DFT results

PtLaSi3 [#107]; r²SCAN, from the Fermi surface; mean plasma frequency 4.51 eV
GaLaH6 [#148], temperature: 300, bands: hse06, carriers: holes, doping: 19; strained cells' stresses (r²SCAN); longitudinal modulus, as AMSET was given it 115 GPa
Bi2NaRb4 [#166]; r²SCAN+rVV10; volume 44 Å³ per atom
BaC4O4 (barium squarate) [#140]; r2SCAN; net magnetic moment 0.0 μB per atom
InSr2N [#63]; r²SCAN+rVV10; share of sunlight that a flat surface absorbs 55 %; plasmonic quality −ε1/ε2 at 1064 nm 0.00; reflectance at 1064 nm 50 %; transmittance of daylight through a film 10 nm thick 42 %; contrast of the reflectance between polarisations at 1064 nm 54 points; ratio of the second-greatest to the greatest of the three principal plasma energies 0.66
Sn2PbSeS2 [#139]; r²SCAN+rVV10; volume 26 Å³ per atom
CaGa2Te4 [P-42m]; r²SCAN+rVV10; volume 36 Å³ per atom
PdZr6Sb2 [#189]; r2SCAN; density 7.53 g/cm³; energy above competing phases -23 meV/atom; cohesive energy 5.50 eV/atom; states at Fermi level 0.67 per eV per atom
SbB5As4O20 [#82]; r²SCAN+rVV10; formation energy -1.8 eV per atom
InAgCs2P2 [#72]; r²SCAN+rVV10; net magnetic moment 0.0 μB per atom
RbKCu4Si2 [P-6m2]; r2SCAN; resistivity at 300 K 21 μΩ cm
KHBr2 [#140]; r²SCAN+rVV10; density 3.13 g/cm³; cohesive energy 2.70 eV/atom
In3HgPd4 [#229]; PBEsol; density 11.80 g/cm³; states at Fermi level 0.34 per eV per atom
MgAg2Zn [Fm-3m]; phonons alone in r²SCAN, at 300 K; mean free path of electrons at 300 K in r2SCAN 19.2 nm
TiS (titanium monosulphide) [#187]; r²SCAN+rVV10; density 4.51 g/cm³; energy above competing phases -149 meV/atom; cohesive energy 5.69 eV/atom; states at Fermi level 0.14 per eV per atom [experimental value: TiS (P63/mmc): density = 4.46 g/cm³]
LaNiHg2 [Cmcm]; linear response in PBEsol; electron-phonon coupling λ 0.30
TlVO3 (thallium(I) metavanadate) [#57]; r²SCAN+rVV10; density 6.25 g/cm³; energy above competing phases 5 meV/atom; cohesive energy 5.28 eV/atom [experimental value: density = 6.09 g/cm³ (290 K)]
tungsten aluminium boride MAB phase; r2SCAN; density 10.65 g/cm³; energy above competing phases -19 meV/atom; cohesive energy 6.24 eV/atom; states at Fermi level 0.19 per eV per atom
TlRb3F6 [#225]; r2SCAN; net magnetic moment 0.0 μB per atom
WB2Se3S [#156]; PBEsol, with the gap widened to HSE06's; electronic permittivity with the gap widened to HSE06's 8.9; static permittivity with the gap widened to HSE06's 9.2
Ga2Rh3La [#191]; PBEsol; volume 17 Å³ per atom
PN (phosphorus mononitride) [#62]; a calculation of effective masses (r²SCAN on HSE06's structure, without spin-orbit coupling); mean hole mass 0.83 mₑ; density-of-states mass of the electrons 1.98 mₑ; electron mass in the lightest direction 0.33 mₑ; electron mass in the heaviest direction 2.29 mₑ; electrons' distance to the next band at their edge 0.26 eV; density-of-states mass of the holes in r2SCAN 1.87 mₑ
Al2NiY [#63]; r2SCAN; net magnetic moment 0.0 μB per atom
BSb (boron antimonide) [#216]; r2SCAN; formation energy 0.3 eV per atom